Calculated properties

Q: What does r2SCAN+rVV10 give for amorphous gallium-germanium-antimony-tellurium (17 at.% Ga, 6 at.% Ge, 27 at.% Sb and 50 at.% Te) (remark: a learned potential made the glass; this method failed its lab check; its conductivities tend to be low)?
A: The AF thermal conductivity at 600 K is 0.149 W/mK.

Q: What does r2SCAN+rVV10 give for amorphous SiB₀.₅C₂.₈₇₅N₁.₈₇₅ (density 2.898 g/cm³) (remark: a learned potential made the glass; the alloy has partly unmixed; this method failed its lab check; its conductivities tend to be low)?
A: The AF thermal conductivity at 100 K is 0.470 W/mK, the AF thermal conductivity at 150 K is 0.819 W/mK, the AF thermal conductivity at 200 K is 1.12 W/mK, the AF thermal conductivity at 250 K is 1.37 W/mK, the AF thermal conductivity at 400 K is 1.85 W/mK and the AF thermal conductivity at 500 K is 2.03 W/mK.

Task: estimate the r2SCAN+rVV10 result for amorphous Si₀.₆₉₆C₀.₂₁₇N₀.₀₈₇:H (8 at.% H, density 2.580 g/cm³) (remark: a learned potential made the glass; this method failed its lab check; its conductivities tend to be low).
Answer: AF thermal conductivity at 100 K 0.406 W/mK, AF thermal conductivity at 150 K 0.588 W/mK, AF thermal conductivity at 200 K 0.705 W/mK, AF thermal conductivity at 250 K 0.781 W/mK, AF thermal conductivity at 400 K 0.892 W/mK and AF thermal conductivity at 500 K 0.925 W/mK

Task: estimate the r2SCAN+rVV10 result for amorphous Si₀.₈₁₂N₀.₁₈₈:H (15 at.% H, density 2.211 g/cm³) (remark: a learned potential made the glass; this method failed its lab check; its conductivities tend to be low).
Answer: AF thermal conductivity at 600 K 0.699 W/mK

Task: estimate the r2SCAN+rVV10 result for amorphous Si-K-Na-O (cation ratio Si:K:Na = 61:30:9) (remark: a learned potential made the glass; this method failed its lab check; its conductivities tend to be low).
Answer: AF thermal conductivity at 100 K 0.345 W/mK, AF thermal conductivity at 150 K 0.441 W/mK, AF thermal conductivity at 200 K 0.506 W/mK, AF thermal conductivity at 250 K 0.553 W/mK, AF thermal conductivity at 400 K 0.638 W/mK and AF thermal conductivity at 500 K 0.670 W/mK

Q: What does r2SCAN+rVV10 give for amorphous Ca₁₆.₆O₅₅.₇Al₁₈Ba₃Y₁.₅B₃.₂Mg₂ (remark: a learned potential made the glass; this method failed its lab check; its conductivities tend to be low)?
A: The AF thermal conductivity at 600 K is 1.02 W/mK.

Task: estimate the r2SCAN+rVV10 result for amorphous Si64La22Mg8K6 oxide (remark: a learned potential made the glass; this method failed its lab check; its conductivities tend to be low).
Answer: AF thermal conductivity at 600 K 0.801 W/mK

Task: estimate the r2SCAN+rVV10 result for amorphous SiC₀.₁₇₆ (density 2.364 g/cm³) (remark: a learned potential made the glass; this method failed its lab check; its conductivities tend to be low).
Answer: AF thermal conductivity at 600 K 0.769 W/mK

Q: What does r2SCAN+rVV10 give for amorphous Ta-Hf-Nb-O (cation ratio Ta:Hf:Nb = 73:19:8) (remark: a learned potential made the glass; this method failed its lab check; its conductivities tend to be low)?
A: The AF thermal conductivity at 100 K is 0.356 W/mK, the AF thermal conductivity at 150 K is 0.479 W/mK, the AF thermal conductivity at 200 K is 0.569 W/mK, the AF thermal conductivity at 250 K is 0.636 W/mK, the AF thermal conductivity at 400 K is 0.752 W/mK and the AF thermal conductivity at 500 K is 0.790 W/mK.

Q: What does r2SCAN+rVV10 give for amorphous Al-Hf-Y-Zr-O (cation ratio Al:Hf:Y:Zr = 29:28:22:21) (remark: a learned potential made the glass; this method failed its lab check; its conductivities tend to be low)?
A: The AF thermal conductivity at 600 K is 1.08 W/mK.

Q: What does r2SCAN+rVV10 give for amorphous B₀.₁₃₂C₀.₈₆₈:H (9 at.% H, density 2.801 g/cm³) (remark: a learned potential made the glass; the glass is under strong stress; this method failed its lab check; its conductivities tend to be low)?
A: The AF thermal conductivity at 100 K is 0.453 W/mK, the AF thermal conductivity at 150 K is 0.870 W/mK, the AF thermal conductivity at 200 K is 1.30 W/mK, the AF thermal conductivity at 250 K is 1.69 W/mK, the AF thermal conductivity at 400 K is 2.53 W/mK and the AF thermal conductivity at 500 K is 2.87 W/mK.

Task: estimate the r2SCAN+rVV10 result for amorphous Si-doped Al₂O₃ (22 cation % Si) (remark: a learned potential made the glass; this method failed its lab check; its conductivities tend to be low).
Answer: AF thermal conductivity at 100 K 0.530 W/mK, AF thermal conductivity at 150 K 0.832 W/mK, AF thermal conductivity at 200 K 1.06 W/mK, AF thermal conductivity at 250 K 1.24 W/mK, AF thermal conductivity at 400 K 1.53 W/mK and AF thermal conductivity at 500 K 1.62 W/mK

Q: What does r2SCAN+rVV10 give for amorphous Si₂₆.₈Al₆.₁Zr₅.₄O₃₈.₃N₂₃.₅ (remark: a learned potential made the glass; this method failed its lab check; its conductivities tend to be low)?
A: The AF thermal conductivity at 100 K is 0.419 W/mK, the AF thermal conductivity at 150 K is 0.622 W/mK, the AF thermal conductivity at 200 K is 0.773 W/mK, the AF thermal conductivity at 250 K is 0.886 W/mK, the AF thermal conductivity at 400 K is 1.09 W/mK and the AF thermal conductivity at 500 K is 1.16 W/mK.

Task: estimate the r2SCAN+rVV10 result for amorphous C:H (49 at.% H, density 2.213 g/cm³) (remark: a learned potential made the glass; the glass is under strong stress; this method failed its lab check; its conductivities tend to be low).
Answer: AF thermal conductivity at 100 K 0.395 W/mK, AF thermal conductivity at 150 K 0.671 W/mK, AF thermal conductivity at 200 K 0.913 W/mK, AF thermal conductivity at 250 K 1.12 W/mK, AF thermal conductivity at 400 K 1.57 W/mK and AF thermal conductivity at 500 K 1.77 W/mK

Q: What does r2SCAN+rVV10 give for amorphous Hf₃₆.₅Si₁.₉O₃₀.₈N₃₀.₈ (remark: a learned potential made the glass; this method failed its lab check; its conductivities tend to be low)?
A: The AF thermal conductivity at 600 K is 0.993 W/mK.

Q: What does r2SCAN+rVV10 give for amorphous IGZO (Ga:Zn:In = 39:39:22) (remark: a learned potential made the glass; this method failed its lab check; its conductivities tend to be low)?
A: The AF thermal conductivity at 600 K is 0.866 W/mK.

Task: estimate the r2SCAN+rVV10 result for amorphous As40Ge25Se35 (remark: a learned potential made the glass; this method failed its lab check; its conductivities tend to be low).
Answer: AF thermal conductivity at 600 K 0.177 W/mK

Q: What does r2SCAN+rVV10 give for amorphous C89H11 at 2.505 g/cm³ (remark: a learned potential made the glass; this method failed its lab check; its conductivities tend to be low)?
A: The AF thermal conductivity at 600 K is 2.85 W/mK.

Task: estimate the r2SCAN+rVV10 result for amorphous silicon-arsenic-antimony-selenium (9 at.% Si, 44 at.% As, 17 at.% Sb and 30 at.% Se) (remark: a learned potential made the glass; this method failed its lab check; its conductivities tend to be low).
Answer: AF thermal conductivity at 600 K 0.150 W/mK

Task: estimate the r2SCAN+rVV10 result for amorphous silicon-arsenic-tellurium-sulfur (14 at.% Si, 9 at.% As, 71 at.% Te and 6 at.% S) (remark: a learned potential made the glass; this method failed its lab check; its conductivities tend to be low).
Answer: AF thermal conductivity at 100 K 0.110 W/mK, AF thermal conductivity at 150 K 0.113 W/mK, AF thermal conductivity at 200 K 0.115 W/mK, AF thermal conductivity at 250 K 0.116 W/mK, AF thermal conductivity at 400 K 0.116 W/mK and AF thermal conductivity at 500 K 0.116 W/mK

Task: estimate the r2SCAN+rVV10 result for amorphous Hf90Y10 oxide (remark: a learned potential made the glass; this method failed its lab check; its conductivities tend to be low).
Answer: AF thermal conductivity at 100 K 0.430 W/mK, AF thermal conductivity at 150 K 0.597 W/mK, AF thermal conductivity at 200 K 0.725 W/mK, AF thermal conductivity at 250 K 0.817 W/mK, AF thermal conductivity at 400 K 0.965 W/mK and AF thermal conductivity at 500 K 1.01 W/mK

Q: What does r2SCAN+rVV10 give for amorphous In-Ge-Zn-O (cation ratio In:Ge:Zn = 68:19:13) (remark: a learned potential made the glass; this method failed its lab check; its conductivities tend to be low)?
A: The AF thermal conductivity at 100 K is 0.434 W/mK, the AF thermal conductivity at 150 K is 0.558 W/mK, the AF thermal conductivity at 200 K is 0.642 W/mK, the AF thermal conductivity at 250 K is 0.699 W/mK, the AF thermal conductivity at 400 K is 0.786 W/mK and the AF thermal conductivity at 500 K is 0.812 W/mK.

Task: estimate the r2SCAN+rVV10 result for amorphous C60Si31H9 at 2.423 g/cm³ (remark: a learned potential made the glass; this method failed its lab check; its conductivities tend to be low).
Answer: AF thermal conductivity at 600 K 1.20 W/mK

Q: What does r2SCAN+rVV10 give for amorphous B₀.₅₆₅C₀.₄₃₅:H (15 at.% H, density 2.484 g/cm³) (remark: a learned potential made the glass; the glass is under strong stress; this method failed its lab check; its conductivities tend to be low)?
A: The AF thermal conductivity at 100 K is 0.459 W/mK, the AF thermal conductivity at 150 K is 0.828 W/mK, the AF thermal conductivity at 200 K is 1.17 W/mK, the AF thermal conductivity at 250 K is 1.45 W/mK, the AF thermal conductivity at 400 K is 2.00 W/mK and the AF thermal conductivity at 500 K is 2.20 W/mK.